* A15 Mo3Al (Pm-3n), In substituting for Al, 1 in 8: DFT-HSE06 D(E) averaged from about 0.4 eV below to about 0.4 eV above EF 0.369 states/eV per atom
* Ge₂Ni₂PdW (P4mm): HISS D(E) averaged from about 0.4 eV below to about 0.4 eV above EF 0.426 states/eV per atom
* Fe₂IrTi (F-43m), neutral Ti vacancy, 32-atom simulation cell: DFT-PBEsol D(E) averaged from about 0.4 eV below to about 0.4 eV above EF 0.687 states/eV per atom, spin polarization P close to the Fermi level -9.53 %, net spin magnetic moment per cell 39.55 Bohr magnetons, largest atomic spin magnetic moment 2.803 Bohr magnetons
* Mo₄ReS₉Te (Cm): HSEsol D(E) averaged from about 0.4 eV below to about 0.4 eV above EF 0.257 states/eV per atom, spin polarization P close to the Fermi level 5.54 %, largest atomic spin magnetic moment 0.528 Bohr magnetons
* FeMgPd₆ (P4/mmm): TM D(E) averaged from about 0.4 eV below to about 0.4 eV above EF 0.816 states/eV per atom, spin polarization P close to the Fermi level -13.65 %, largest atomic spin magnetic moment 3.258 Bohr magnetons
* Ni₅Pd₂ (R-3m), Co replacing Ni (site 1 of 3), Co doping level: 5%: DFT-PBEsol D(E) averaged from about 0.4 eV below to about 0.4 eV above EF 1.439 states/eV per atom, spin polarization P close to the Fermi level -65.99 %, net spin magnetic moment per cell 17 Bohr magnetons, largest atomic spin magnetic moment 1.931 Bohr magnetons
* Cr₂MoN₄V (P-6m2): DFT-r2SCAN D(E) averaged from about 0.4 eV below to about 0.4 eV above EF 0.478 states/eV per atom
* PtPd2Cu9 (P4/mmm), neutral Cu vacancy (site 3 of 4), 48-atom cell: DFT-PBEsol D(E) averaged from about 0.4 eV below to about 0.4 eV above EF 0.448 states/eV per atom
* Hf5W4 (I4/mmm): OFR2 D(E) averaged from about 0.4 eV below to about 0.4 eV above EF 1.118 states/eV per atom
* B₃Os₂ (P6₃/mmc): DFT-r2SCAN D(E) averaged from about 0.4 eV below to about 0.4 eV above EF 0.167 states/eV per atom
* AsBi₃Se₂ (C2/c): DFT-HSE06 D(E) averaged from about 0.4 eV below to about 0.4 eV above EF 0.459 states/eV per atom
* PdPtSc₂ (P4/mmm), neutral Pd vacancy, 32-atom simulation cell: r²SCAN+SOC D(E) averaged from about 0.4 eV below to about 0.4 eV above EF 0.609 states/eV per atom
* Co₂Sc₂Zr₃ (P-1): DFT-HSE06 D(E) averaged from about 0.4 eV below to about 0.4 eV above EF 0.835 states/eV per atom
* HfN₃Y₂ (I4/mmm), Ta replacing Y, 1 out of 10: optB88-vdW D(E) averaged from about 0.4 eV below to about 0.4 eV above EF 0.207 states/eV per atom
* Al₂InIr₃ (P4/mmm): DFT-PBEsol (remark: doubtful) D(E) averaged from about 0.4 eV below to about 0.4 eV above EF 0.254 states/eV per atom
* Pt₉Sc₂Y (P4/mmm), neutral Pt vacancy (site 4 of 4), 24-atom simulation cell: DFT-r2SCAN D(E) averaged from about 0.4 eV below to about 0.4 eV above EF 0.593 states/eV per atom